{"compound": "reaction SiH3CH3* → CH3* + SiH3* on Si-terminated PtSi(011) (axes b < a < c) precovered with 17.7 Pt per nm²", "system": "surface cell area 1.58 nm²", "method": "r2SCAN+rVV10//rev-vdW-DF2", "remark": "the same calculation in rev-vdW-DF2 missed its lab check on clean surfaces' barriers; only an estimate, as no saddle converged", "energy of the transition state relative to the gas-phase reactant [eV]": 0.01}
{"compound": "α-AlF3(01-12) with a single AlF3 ad-unit", "system": "reaction Al* + 3 F* + 2 Htfac(g) → AlF(tfac)2(g) + 2 HF(g) (tfac = trifluoroacetylacetonate) at the added Al atom (originally bonded to 5 F), 1.92 nm² surface cell", "method": "HSE06-D3(BJ)//r2SCAN+rVV10", "remark": "r2SCAN+rVV10 missed its lab check on which materials etch", "overall reaction energy per atom removed [eV]": 2.13}
{"compound": "Ru substituting for Co at the Σ5 (310)[001] symmetric tilt grain boundary in fluorite CoSi2", "system": "solute coverage of one atom per 0.89 nm²", "method": "RPBE", "remark": "not checked against measurements", "segregation energy from a substitutional site in bulk CoSi2 (negative if bound) (most stable site) [eV]": -1.14}
{"compound": "a 3-atom Ru cluster on Si(100)-(2×1), with one H on each dimer atom", "system": "lowest form found, including any reaction with the surface", "method": "PBEsol", "remark": "the same calculation in r2SCAN+rVV10 missed its lab check; an atom lies within the surface; the lowest form lies wholly beneath the top layer; it reacts with the surface, and a lower structure may well be missing", "binding energy per atom against isolated adatoms (positive if bound) [eV]": 0.56, "energy per atom relative to the bulk metal [eV]": 0.92}
{"compound": "ordered Hf0.5Zr0.5O2", "space_group": "Pc, no. 7", "system": "aluminum replacing hafnium (Al(Hf)), overall spin moment 1 μB when the defect charge is 0, 0 μB when it is -1", "method": "r2SCAN", "remark": "the same atoms are lower as another defect; such values missed their lab check", "effective phonon energy (charge 0, along the 0/-1 configuration coordinate) [meV]": 28, "relaxation energy (charge -1, from the geometry of charge 0) [eV]": 1.30, "Huang Rhys factor (charge -1, from the geometry of charge 0)": 31, "effective phonon energy (charge -1, along the 0/-1 configuration coordinate) [meV]": 37, "emission width at 0 K (electron capture at charge 0) [eV]": 0.58}
{"compound": "Al diffusing along the (11-23)[1-100] STGB of hcp Ru", "method": "r2SCAN", "remark": "this method missed its lab check", "activation energy including any defect formation (along [1-100]) [eV]": 2.26, "activation energy including any defect formation (along [11-2-2]) [eV]": 2.79, "activation energy in the easiest direction minus the bulk's [eV]": -2.50, "activation energy in the easiest direction minus the bulk's, plus the segregation energy [eV]": -3.28}
{"compound": "SiH4 adsorbed on the silicon-terminated (112) face of tetragonal WSi2 already covered with 14.5 oxygen atoms per square nanometer", "system": "surface cell area 1.24 nm²", "method": "rev-vdW-DF2", "remark": "this method missed its lab check on clean surfaces; the surface itself rearranges; the layer has a lower arrangement that the search missed; may include a further rebuilding of the surface", "adsorption energy (negative if bound) [eV]": -0.34}
{"compound": "monoclinic hafnium dioxide", "space_group": "P2_1/c, no. 14", "system": "niobium-tin pair (Nb(Hf)–Sn(Hf)), charge -2, spin 1/2, about C1 symmetry, nucleus: O with 3 Hf at 2.07 to 2.32 Å and 1 Nb at 2.27 Å, 2.27 Å from the atom with the most spin", "method": "r2SCAN on HSE06 geometries", "net spin on the atom (in its Voronoi cell) [electrons]": 0.032}
{"compound": "interfacial S in the Ru(0001)/N-TiN(111) coincidence interface (N-terminated TiN)", "system": "one solute per 1.01 nm² of interface, lattice-matched at 16:13 surface cells with a 13.9° twist, mismatch strain of 0.3% and 0.3% taken up by TiN", "method": "PBEsol", "remark": "the same calculation in r2SCAN missed its lab check; an idealized interface, with no sites tried inside the TiN", "Rice-Wang change in the work of separation per solute atom (negative if embrittling) (solute on the TiN fracture surface) [eV]": -0.38}
{"compound": "reaction Al(Me-amd)(CH3)* → Al(Me-amd)* + CH3* on Al/Cu-terminated η2-CuAl(001) (axes b < c < a)", "system": "Me-amd: N,N'-dimethylacetamidinate", "method": "RPBE//rev-vdW-DF2", "activation barrier from the adsorbed reactant [eV]": 1.03}
{"compound": "reaction Al(CH3)2Cl* → Al(CH3)2* + Cl* on Al-terminated θ-CuAl2(001) precovered with 2.2 hfac per nm²", "system": "1.83 nm² cell, hfac: hexafluoroacetylacetonate", "method": "harmonic transition-state theory on optB88-vdW//rev-vdW-DF2", "remark": "the same calculation in rev-vdW-DF2 missed its lab check on clean surfaces' barriers; the layer rearranges into a lower form than its reference; the layer has a lower arrangement that the search missed; the surface itself rearranges; counts from the reactant's rearranged layer; the top may be too high, as its layer is in a higher form than the reactant's; the search may have missed a lower arrangement of the layer; may be too fast, as any rise to the separated fragments isn't counted", "log10 of the forward rate constant in s⁻¹ (200 °C)": 7.3, "log10 of the forward rate constant in s⁻¹ (300 °C)": 8.3, "log10 of the forward rate constant in s⁻¹ (400 °C)": 9.0}
{"compound": "amorphous In-Zn oxide (In:Zn = 1:2)", "system": "O atom (bonded to 1 In and 3 Zn at 1.99 to 2.27 Å), defect-free, quenched sample 5", "method": "HSE06 on r2SCAN geometries", "remark": "such values missed their lab check; a learned potential made the glass; the sign means little, as η is near 1", "quadrupole coupling C_Q of ¹⁷O [MHz]": -4.01}
{"compound": "Ge(100)-(2×1):H,OH with one of each on every dimer and all OH along the same edge of the row", "system": "O atom (in O2; bonded to O, and to Ge of the surface; one of 2 alike) of reacted O2 (inserted into a surface Ge-Ge bond), adsorbed at a surface density of 0.78 × 10¹⁴ per cm²", "method": "PBEsol ΔSCF on r2SCAN+rVV10 geometries", "remark": "other products may be lower; less sure, as electrons probably drifted into a level that the hole pulls down", "core-level O 1s binding energy (from the vacuum level of the adsorbate-free surface, calibrated to one measured line) [eV]": 536.07}
{"compound": "aqueous-phase HCl attack cleaving the Hf–N linkage of the HfF3-NH2 cluster representing an oxidized hafnium nitride surface", "system": "reactants plus 3 explicit H2O, preformed etchant complex conc. 1 M, incoming group attaches to the metal first", "method": "LC-ωPBE-D3(BJ)/SMD//B3LYP-D4", "remark": "this method missed its lab check; the metal has fewer neighbors than in many solids, so may react far more easily than its film; the metal may hold too few waters; ωB97M-V's barriers on metals are below measured ones", "Gibbs energy barrier at 25 °C (largest rise from the reactants or any minimum reached first) [kJ/mol]": 47.6, "log10 of the Eyring rate per bond in s⁻¹ (25 °C, 1 mol/L of preassociated etchant)": 4.5}
{"compound": "amorphous 1:3:2 indium-gallium-zinc oxide", "system": "O atom (of a hydroxyl; neighbours Ga at 1.98 Å (which has 3 O), Ga at 2.14 Å (5 O), In at 2.26 Å (5 O); H at 0.973 Å; 0.97 Å from the defect) at interstitial H (charge -1; as a hydroxyl; nearest metals Ga at 2.4 Å, Ga at 2.7 Å, Ga at 2.7 Å, Zn at 2.7 Å and Zn at 2.7 Å)", "method": "LAK ΔSCF on r2SCAN geometries", "remark": "a learned potential made the glass; metals trap two of the electrons, and in HSE06 such forms are almost never as stable as charge +1; includes a lasting rearrangement of the glass; without the cell's charged background, about 0.2 eV higher per unit of positive charge", "core-level O 1s binding-energy shift (relative to its element's mean in the defect-free film) [eV]": 1.67}
{"compound": "2×1 reconstruction of the clean Ge(001) surface", "system": "reaction In (second layer) + Ge (top layer) → In (top layer) + Ge (second layer) (direct exchange between the top two layers; the two bonded atoms swap places directly, with no adatom or vacancy to help), 2.56 nm² surface cell", "method": "transition-state theory on RPBE//r2SCAN+rVV10", "remark": "not checked against measurements; the reference surface relaxed to a lower form", "log10 of the rate constant of crossing the barrier in s⁻¹ (300 °C)": 9.8, "log10 of the rate constant of crossing the barrier in s⁻¹ (400 °C)": 10.3, "log10 of the rate constant of crossing the barrier in s⁻¹ (500 °C)": 10.7}
{"compound": "gas-phase dissociative ionization e⁻ + Y(NH2)(OiPr)2 → Y(NH2)(OiPr)⁺ + OiPr + 2 e⁻", "method": "PBE0-D3(BJ)//ωB97X-D3(BJ)", "remark": "not checked against measurements", "thermochemical threshold energy at 0 K [eV]": 10.04}
{"compound": "homogeneous gas-phase protolytic reaction between IrF6 and H2O2 producing Ir(OOH)F5 and HF", "method": "PW6B95-D3(BJ) on a saddle from the learned potential OrbMol-v2", "remark": "not checked against measurements; DFT didn't confirm this saddle; strong spin-orbit coupling is left out", "transition-state electronic energy relative to the separated reactants (doublet path) [kJ/mol]": 85.5}
{"compound": "the aqueous equilibrium [Zr(OH)4(H2O)2] + C7H5NO4 ⇌ [Zr(C7H3NO4)(OH)2(H2O)2] + 2 H2O", "system": "ligand, in any protonation state: dipicolinate", "method": "ωB97M-V/SMD//B3LYP-D4 with 12 explicit outer waters", "remark": "not checked against measurements, and ωB97M-V/SMD's mean absolute error on binding constants is 2.5 log units", "log10 of the equilibrium constant at 25 °C": 18.0, "standard Gibbs energy of reaction at 25 °C [kJ/mol]": -103.0}
{"compound": "Ta3N5 glass", "system": "one triplet O2 molecule, most stable site in a single supercell, center 2.7 Å from the nearest unperturbed host atom, shortest guest–host distance d(O–N) = 2.73 Å", "method": "rev-vdW-DF2 on r2SCAN+rVV10 geometries", "remark": "not checked against measurements; a learned potential made the glass; the search can miss sites where the gas takes an electron or reacts; for the intact gas, which may also react with the glass", "solution energy (from the free gas, negative if bound) [eV]": -0.18}
{"compound": "cubic Y2O3", "space_group": "Ia-3", "system": "Ca on Y's site next to Hf on Y's site, in its lowest form at each charge", "method": "HSE06", "remark": "not checked against measurements", "transition level above valence band (0/-1) [eV]": 5.42, "pressure coefficient of the transition level's height above the valence band (0/-1) [meV/GPa]": 20, "pressure coefficient of the transition level's depth below the conduction band (0/-1) [meV/GPa]": 8}
{"compound": "amorphous In-Ga mixed oxide with a molar In-to-Ga ratio of 3:1", "system": "O atom (bonded to 2 In and 1 Ga; 3.52 Å from the defect) at an O vacancy holding two H (charge +2; as one H on metal and a hydroxyl; the missing O was bonded to 2 In and 2 Ga; nearest metals Ga at 1.8 Å, In at 2.4 Å, Ga at 2.4 Å, In at 2.4 Å and Ga at 3.4 Å)", "method": "LAK on r2SCAN geometries", "remark": "such values missed their lab check; a learned potential made the glass", "quadrupole coupling C_Q of ¹⁷O [MHz]": 5.06}
{"compound": "the aqueous oxidation of the Si-Si bond of SiF3-SiF3 (a cluster model of silicon) by H2O2", "system": "3 further explicit waters, etchant at 1 mol/L, multistep oxidation", "method": "PBE0-D3(BJ)/SMD//B3LYP-D4", "remark": "this method missed its lab check; the change with temperature is unreliable", "log10 of the Eyring rate per bond in s⁻¹ (80 °C, 1 mol/L of etchant)": 8.5}
{"compound": "hydroxyl-terminated α-Al2O3(0001) (15.3 μ-OH/nm²)", "system": "band of the Al-O stretch of OH bonded to two Al (mixed with the Al-O stretch of OH bonded to two Al and Ti; the lower in wavenumber of 2 such; one mode per cell) at the reacting site after the step O-SiMe3* + TiCl4 → O-TiCl3* + SiMe3Cl (earlier: SiMe3(NMe2) binds at O-H and loses NMe2 as HNMe2), cell area 1.4 nm²", "method": "PBEsol", "remark": "not checked against measurements; the product may have lower forms; less sure, as it couples to atoms that were held; rough, from few k-points", "infrared intensity (per cell, summed over both in-plane directions) [km/mol]": 160}